First-principles data

When Pm on Ba's site in Ba3W2O9 [R-3c] is calculated with HSE06 (remark: 4f levels left out), the transition level above valence band (+1/-1) is 3.93 eV and the transition level below conduction band (+1/-1) is 1.08 eV.